Computed values

compound  space group  case  functional  remark  result
BHOC(CF3)(CHC(CF3)(O))(a) → BOC(CF3)(CHC(CF3)(O))(a) + H(a) on rhodium(100)  -  -  optB88-vdW//rev-vdW-DF2  the same calculation in rev-vdW-DF2 missed its lab check  E_a from the adsorbed reactant 0.28 eV
Ag(111) (clean)  -  band of the antisymmetric Si-C stretch of CH3 bonded to Si (mixed with the rock of CH3 bonded to Si; one mode per cell) at the reacting site after the step SiMe3(NMe2) → SiMe3* + NMe2*, 1.2 nm² cell  rev-vdW-DF2  not checked against measurements; the product may have lower forms  IR intensity per cell with the field normal to the surface 0.0 km/mol
CH3CH(CH2)CH3 adsorbed on Al-terminated θ-CuAl2(001) precovered with 8.2 N per nm²  -  1.46 nm² cell  RPBE//rev-vdW-DF2  the same calculation in rev-vdW-DF2 missed its lab check on clean surfaces; the surface itself rearranges; the layer rearranges into a higher form than its reference, and a lower one may exist; the layer has a lower arrangement that the search missed; the search may have missed a lower arrangement of the layer; may include a further rebuilding of the surface  formation energy w.r.t. CH4(g) + H2(g) 3.12 eV; ΔE_ads relative to the clean surface (positive = weaker adsorption) 0.12 eV
N on O's site in a stack of amorphous Al2O3 between TiN(001) electrodes with 5.2 more O per nm²  -  5.3 Å from the electrode's outer plane at interface 1, in the amorphous Al2O3, at a site bonded to 3 Al, 8.6×10¹³ per cm²  r2SCAN  one site in one model; the defect moves or rebonds away from this site; includes a wider rearrangement of the stack; a lone defect's would differ; not checked against measurements  formation energy at the Fermi energy of the electrode, using N2 and O2 molecules as chemical potential references 4.43 eV
zircon (ZrSiO4)  -  H in an interstitial position paired with La replacing Zr (H_i–La_Zr), charge -1, spin 1/2, about C1 symmetry, nucleus: O with 1 Si at 1.60 Å and 2 Zr at 2.15 to 2.20 Å, 2.15 Å from the atom with the most spin  r²SCAN on HSE06 geometries  this charge is never the stable one; the sign means little, as η is near 1  eQV_zz/h at the ¹⁷O nucleus -2.53 MHz
Si3H8 adsorbed on Si-terminated C54-TiSi2(111) precovered with 3.9 (Cp) per nm²  -  1.82 nm² cell  optB88-vdW//rev-vdW-DF2  the same calculation in rev-vdW-DF2 missed its lab check on clean surfaces; it may split as it lands; an adsorbed state may be short-lived; the layer has a lower arrangement that the search missed; the clean surface's cell may differ in width; it binds differently on the clean surface  ΔE_ads relative to the clean surface (positive = weaker adsorption) 0.07 eV
clean hexagonal La2O3(0001)  -  etch step ClF3(g) → ClF2 (on 3 La) + F (on 3 La), with the surface's La-O, La-O, La-O and O-O formed, and La-O parted (ClF3 breaking its Cl-F bond), 1.20 nm² cell  RPBE//r²SCAN+rVV10  not checked against measurements; other bonds change too  reaction energy ΔE_r (product relative to isolated reactants) -3.10 eV
β-Ga2O3  C2/m  C on O's site next to Ti on Ga's site, charge 0, spin 1/2, on the Ga site with 6 O at a mean 2.00 Å and the O site with 3 Ga at a mean 1.87 Å, about Cs symmetry, nucleus: Ga with 4 O at 1.83 to 1.87 Å, 3.32 Å from the atom with the most spin, mean of 2 alike  HSE06  this charge is never the stable one; the isotropic part lacks core polarization  smallest-magnitude principal value of the ⁶⁹Ga hyperfine tensor -7.02 MHz; middle principal value of A(⁶⁹Ga) by magnitude -7.85 MHz; ⁶⁹Ga principal hyperfine coupling constant (largest in magnitude) -7.99 MHz
Zr on Si's site near the interface of orthorhombic Hf0.5Zr0.5O2(100) on amorphous SiO2  -  1.1 Å into the amorphous SiO2 from interface 1, at a site bonded to 4 O  r2SCAN  one site in one model; a metastable level in HSE06; involves a charge at which the stack's own anions bond to each other; the same calculation in HSE06 missed its lab check  ε(+2/+1) − E_VBM (orthorhombic Hf0.5Zr0.5O2) 0.87 eV
amorphous indium gallium zinc oxide with an atomic ratio of In:Ga:Zn = 2:1:3  -  Ga atom (neighbours O at 1.82, 1.85, 1.85 and 1.90 Å; nearest metal Zn at 2.89 Å; 4.85 Å from the defect) at an O vacancy with one H 3.0 Å away (charge 0; as H on metal; the missing O was bonded to 2 In and 2 Zn; the metals nearest to the vacant site are In at 1.8 Å, Zn at 2.1 Å, Zn at 2.1 Å, Zn at 2.5 Å and Zn at 3.4 Å)  r2SCAN  a learned potential made the glass; the structure isn't a minimum in HSE06; this form is never the stable one in HSE06  integrated s spin density within the atom's PAW sphere 0.003 electrons; p contribution to the atom's net spin in its projector augmented-wave (PAW) sphere 0.002 electrons; spin-up minus spin-down d occupation in the atom's PAW sphere 0.001 electrons
cubic LiF  Fm-3m  (211)-oriented surface, 15.5 Å slab, with a stepped cut in a cell of 5.64 × 6.91 Å  r2SCAN  the clean faces are a reconstruction, which may need heat to form; on a k-mesh that may miss the band edges  theoretical energy gap of the slab with surface states taken into account 7.34 eV
Sn interface diffusion at the Ru(0001) ∥ TiN(111) CSL interface (Ti termination)  -  matched at 16:13 surface cells, rotated by 13.9°, TiN strained by 0.3% and 0.3%  r2SCAN  this method missed its lab check; an idealized interface  segregation energy referenced to the solute's lowest-energy site in bulk Ru (negative values favor segregation) -0.77 eV
cubic In2O3  -  H in an interstitial position paired with C replacing O (H_i–C_O), net spin 0 μB at charge +3 and 1 μB at charge +2, in a metastable form at charge +3  HSE06  it has rearranged away from the named sites; one charge is never the lowest (negative U)  generalised configuration coordinate offset ΔQ between the +3 and +2 charge states 4.10 amu^½ Å; largest atomic displacement between the +3 and +2 charge states 0.39 Å
amorphous In-Zn-O with In:Zn = 2:1  -  In atom (bonded to 5 O at 2.04 to 2.18 Å), defect-free, quenched sample 5  r2SCAN  such values missed their lab check, which had only other elements; a learned potential made the glass; the sign means little, as η is near 1  C_Q (e²qQ/h) of ¹¹⁵In 185 MHz; EFG tensor asymmetry 0.92
F-terminated Ge(001)-(2×1)  -  reaction H2(g) + F* → H* + HF(g) (exchange with a surface group; the two bonds swap partners) at a surface Ge atom, 2.56 nm² cell  r²SCAN+rVV10  -  H–Ge distance for the bond formed in the reaction, in the product 1.53 Å
amorphous indium gallium zinc oxide with an atomic ratio of In:Ga:Zn = 2:1:1  -  O atom (bonded to 2 In, 1 Ga and 1 Zn; 3.38 Å from the defect) at an O vacancy holding one H (charge -1; as H on metal; the missing O was bonded to 1 In, 1 Ga and 1 Zn; nearest metals Ga at 1.5 Å, In at 1.8 Å, Zn at 2.1 Å, In at 3.6 Å and In at 3.6 Å)  r2SCAN  not checked against measurements; a learned potential made the glass; it may ionize in a larger cell; metals trap two of the electrons, and in HSE06 such forms are almost never as stable as charge +1; without the cell's charged background, about 0.2 eV higher per unit of positive charge; with the core hole its sign may differ  initial-state O 1s binding energy relative to the average for oxygen in the defect-free film -0.23 eV; initial-state contribution to the O 1s binding energy shift, referenced to the same atom with no defect present 0.00 eV